First-principles data

Ge(110), with one H on each top Ge atom, after adsorbing 8.8 O per nm², removal of one surface atom as Ge(g), 1.36 nm² cell
functional: rev-vdW-DF2//r²SCAN+rVV10
remark: not checked against measurements; an upper bound
removal energy (at the easiest site found, with any ligands taken from the surface): 5.11 eV

C54-type TiSi2(001), clean and reconstructed, after Br adsorption at 15.3 nm⁻², removal of one surface atom as TiBr4(g), 1.57 nm² cell
functional: rev-vdW-DF2//r²SCAN+rVV10
remark: not checked against measurements; a lower structure may exist; a rebuilt layer, which a real surface needn't reach; an upper bound; r2SCAN+rVV10's magnetism here may be an artefact
removal energy (at the easiest site found, with any ligands taken from the surface): 2.32 eV

bare tetragonal SrTiO3(001), TiO2-ended, after 9.9 O per nm² were each replaced by 2 F, removal of one surface atom as SrF2(g), 1.21 nm² cell
functional: r²SCAN+rVV10
remark: not checked against measurements; a rebuilt layer, which a real surface needn't reach; an upper bound; the slab may be too thin
removal energy (at the easiest site found, with any ligands taken from the surface): 4.63 eV

initially bare Si(111), with adatoms and rest atoms (2×2), after adsorbing 15.6 Br per nm², removal of one surface atom as SiBr4(g), 1.53 nm² cell
functional: r²SCAN+rVV10
remark: not checked against measurements; a rebuilt layer, which a real surface needn't reach; an upper bound
removal energy (at the easiest site found, with any ligands taken from the surface): 0.82 eV

F-covered buckled-dimer Si0.5Ge0.5(100)-p(2×2) (13.1 F per nm², starting from the bare surface), removal of one surface atom as SiF4(g), 1.23 nm² cell
functional: rev-vdW-DF2//r²SCAN+rVV10
remark: not checked against measurements; a rebuilt layer, which a real surface needn't reach; an upper bound; one random arrangement of the alloy
removal energy (at the easiest site found, with any ligands taken from the surface): 1.76 eV

H-covered ZrN(100) at a coverage of 7.2 H atoms/nm², starting from the clean surface, removal of one surface atom as Zr(g), 0.84 nm² cell
functional: RPBE//r²SCAN+rVV10
remark: not checked against measurements; a rebuilt layer, which a real surface needn't reach; an upper bound
removal energy (at the easiest site found, with any ligands taken from the surface): 7.87 eV

GaN(10-10) (one OH per top Ga, one H per top N) after HCl adsorption of 8.1 nm⁻², removal of one surface atom as NH3(g), 0.99 nm² cell
functional: HSE06//r²SCAN+rVV10
remark: not checked against measurements; a rebuilt layer, which a real surface needn't reach; an upper bound
removal energy (at the easiest site found, with any ligands taken from the surface): 2.65 eV

α-quartz SiO2(10-10) with 7.6 vicinal silanols per nm², after adsorbing 1.5 HF per nm², removal of one surface atom as H2O(g), 1.31 nm² cell
functional: rev-vdW-DF2//r²SCAN+rVV10
remark: not checked against measurements; an upper bound
removal energy (at the easiest site found, with any ligands taken from the surface): 0.56 eV